PBEsol gives Ir substituting for Cu in 2H-ScCuO2 [P63/mmc] (1 in 8) (remark: doubtful: differences from other cells or methods may come from unequal k-meshes, smearings or other settings) a maximum spin magnetic moment on a single atom of 1.017 Bohr magnetons.